RuSF₂ (#14) | r2SCAN+rVV10 | crystallographic density D_x 5.11 g/cc | cohesive energy 4.31 eV per atom | density of states at the Fermi level 0.267 per eV per atom
Co₅SiP₂ (#55) | r2SCAN+rVV10 | crystallographic density D_x 7.40 g/cc | decomposition energy ΔE_d (compound minus competing phases) 214 meV/atom | cohesive energy 4.87 eV per atom | density of states at the Fermi level 0.38 per eV per atom
Bi₂IrO₆ (#61) | r2SCAN+rVV10 | crystallographic density D_x 10.35 g/cc | cohesive energy 4.42 eV per atom | density of states at the Fermi level 0.18 per eV per atom
RbZnSb (#129) | r2SCAN+rVV10 | crystallographic density D_x 4.98 g/cc | decomposition energy ΔE_d (compound minus competing phases) 50 meV/atom | cohesive energy 2.21 eV per atom | density of states at the Fermi level 0.14 per eV per atom
GdInO₂ (#166) | DFT-r2SCAN | crystallographic density D_x 7.34 g/cc | decomposition energy ΔE_d (compound minus competing phases) 324 meV/atom | cohesive energy 5.41 eV per atom
CuZn₉O₁₀ (#1) | r2SCAN+U+rVV10 | crystallographic density D_x 5.77 g/cc | decomposition energy ΔE_d (compound minus competing phases) 38 meV/atom
LaAu3C3 (Cm) | DFT-r2SCAN | crystallographic density D_x 10.31 g/cc | decomposition energy ΔE_d (compound minus competing phases) 45 meV/atom | cohesive energy 5.69 eV per atom | density of states at the Fermi level 0.23 per eV per atom
Sc2GeSe5 (R-3m) | r2SCAN+rVV10 | crystallographic density D_x 4.53 g/cc | decomposition energy ΔE_d (compound minus competing phases) 138 meV/atom | cohesive energy 4.46 eV per atom